Simulation summary

We ran r²SCAN on r²SCAN+rVV10 geometries on a free-standing (101) film of 8 cation layers cut from polar orthorhombic (Pca21) Hf0.5Zr0.5O2 (polar axis c, Hf and Zr in alternate planes, with 1 × (O replaced by 2 Cl) on each face per 37 Å² cell) (remark: not checked against measurements; includes the effect of the field from its faces' net charge; it may have no barrier to the lower form; only metastable) and found that its area-normalized excess energy ΔE/2A (average of both faces, relative to the crystal and free HCl and H2O at 0 K) is 0.795 J m-2 and its energy with respect to the bulk monoclinic (P21/c) phase and isolated HCl and H2O molecules at 0 K is 283.0 meV per cation.
We ran DD-RSH-CAM on a Hf-on-Al substitution (Hf(Al)) in rhombohedral perovskite lanthanum aluminum oxide (remark: this charge state isn't settled) and found that its nearest-neighbour Hf–O distance, charge state +1 is 2.02 Å and its displacement of Hf from the lattice site in charge state +1 is 0.00 Å.
When the aqueous cleavage of the Si-O bond of SiF3-OAl(OH)3⁻ (a cluster model of a silicate of Al) by water (helped by H3PO4) (3 further explicit waters, etchant at 1 mol/L, associative path) is calculated with ωB97M-V/C-PCM//B3LYP-D4 (remark: this method missed its lab check; in ωB97M-V/SMD it lies below a neighboring minimum, so is no barrier from that side; includes the metal's uptake of water; the metal may hold too few waters; forms with a further bridge, which can be much lower, were left out), the ΔG_TS4 relative to the sum of the isolated reactants (H transfer, T = 25 °C) is -5.6 kJ mol⁻¹.
When polar o-HfO2 co-doped on the cation sublattice with Si (3.12%) and Ce (3.12%) (zero external stress, single Hf30SiCeO64 SQS cell, concerted ferroelectric switching by O migration across the cation layers via Pbcm) is calculated with r²SCAN+rVV10 (remark: not checked against measurements), the energy barrier to polarisation reversal, ΔEb is 172.7 meV per formula unit, the energy of the switched state referenced to the as-built state, dopants staying on the same sites is 1.1 meV per formula unit and the Ps = ΔP/2 along the c axis is 73.9 μC/cm2.
We ran r²SCAN+rVV10//rev-vdW-DF2 on CH3CHCH3_ads → CH3CCH3_ads + H_ads on aluminum-terminated Ni2Al3(10-11) (remark: not checked against measurements) and found that its reaction energy at infinite separation of the adsorbed species is 0.20 eV.
We ran RPBE//rev-vdW-DF2 on CCH2NH2 on Co/Si-terminated CoSi2(110) (remark: the same calculation in rev-vdW-DF2 missed its lab check) and found that its formation energy w.r.t. CH4(g) + NH3(g) + H2(g) is 3.01 eV.
When Ti on Hf's site near the interface of monoclinic HfO2(001) on amorphous SiO2 (in monoclinic HfO2, 0.8 Å from interface 2, at a 7-O coordinated site) is calculated with r²SCAN (remark: one site in one model; shallow levels aren't counted), the favored charge state at EF = EV of monoclinic HfO2 is 0.00 e and the defect charge state favoured when the Fermi level sits at the conduction-band minimum of m-HfO2 is -1 e.
We ran DD-PBE0 on HSE06 geometries on a Pt-on-Zr substitution (Pt(Zr)) in monoclinic zirconium oxide (P21/c) (charge -3, spin 1/2, about C1 symmetry, nucleus: Zr with 7 O at 2.08 to 2.31 Å and 1 Pt at 2.79 Å, 2.79 Å from the atom with the most spin) (remark: not checked against measurements; this charge is never the stable one) and found that its ⁹¹Zr quadrupole coupling constant CQ is 17.8 MHz.
When interstitial P (P(i)) in c-boron monoarsenide (defects of charge +1 at 1 × 10²⁰ cm⁻³, no scattering by free electrons or holes) is calculated with r²SCAN + T-matrix and Boltzmann transport (remark: this method missed its lab check on dopants that give free carriers), the suppression of the phonon thermal conductivity at 300 K is 94 % and the 1/κ_defective − 1/κ_pristine at 300 K is 11 m K/kW.
When Be_In at the In core of the perfect 60° dislocation in indium(III) phosphide (F-43m) (Burgers vector 1/2⟨110⟩, line along ⟨110⟩, glide plane (111), core structure: glide set, with a 5/7 ring and a single period, one defect per 16.7 Å of line) is calculated with HSE06 on r²SCAN geometries (remark: not checked against measurements), the most stable charge state at the dislocation core with the Fermi level at mid-gap is -1 e and the most stable charge state in the bulk with the Fermi level at mid-gap is -1 e.
When a Ga atom (bonded to 5 O; 3.38 Å from the defect) at an O vacancy holding one H (charge +1; as H on metal; the missing O was bonded to 2 In and 2 Ga; nearest metals Ga at 1.8 Å, In at 2.2 Å, Ga at 2.3 Å, In at 2.4 Å and Ga at 3.4 Å) in amorphous indium-gallium oxide (2:1 In:Ga) is calculated with HSE06 on r²SCAN geometries (remark: such values missed their lab check; a learned potential made the glass; the structure isn't a minimum in HSE06), the ⁷¹Ga quadrupolar coupling constant C_Q is 8.6 MHz.
We ran r²SCAN+rVV10 on the etch step CHF3(g) → CHF2 (on 2 Cu) + F (on 2 Cu) (CHF3 breaking its C-F bond) on clean (110) surface of copper (1.08 nm² slab cell) and found that its F-C separation at the saddle point (bond broken in the reaction) is 2.03 Å and its lower bound on the imaginary-mode wavenumber of the transition state is 348 1/cm.
We ran rev-vdW-DF2 on the reaction Ir(CH2CHCH2)3* → Ir(CH2CHCH2)2* + CH2CHCH2* on Ir(111) precovered with 5.6 CO per nm² (1.61 nm² cell) (remark: this method missed its lab check on clean surfaces' barriers; the barrier may be too high, as the path starts above the reactants' lowest state; no saddle was found on the path) and found that its activation energy along the proposed path, from the adsorbed reactant is 0.62 eV.
When planar-constrained hexagonal h-AlN with 16.7% of the cations replaced by Mg and 16.7% by Hf (pinned to the wurtzite polymorph's (0001) surface mesh, biaxial in-plane strain of +3%, cation disorder from a single Al32Mg8Hf8N48 SQS) is calculated with r²SCAN+rVV10, the effective coordination number of N is 4.2 and the mean bond length of nitrogen atoms is 1.962 Å.
When the gas-phase dissociation SbMe2(NEt2)⁺ → SbMe2 + NEt2⁺ (rearranged) is calculated with ωB97M-V//ωB97X-D3(BJ) (remark: not checked against measurements), the D(0 K) is 0.17 eV.
We ran r²SCAN+rVV10 on a freestanding Al2O3 thin film with (100) surfaces and 6 cation layers derived from the bulk θ structure (C2/m) (Cl-substituted ending, 1 times 2 Cl in place of one O, per face per 33 Å² cell, 2×1, hkl relative to a 11.8 Å × 2.9 Å × 5.6 Å cell) (remark: not checked against measurements) and found that its average Bader charge on the cations of cation plane 1, counting inwards from the surface (mean of the two sides) is 2.49 e, its average Bader charge on the cations of cation plane 2, counting inwards from the surface (mean of the two sides) is 2.50 e and its average Bader charge on the cations of cation plane 3, counting inwards from the surface (mean of the two sides) is 2.50 e.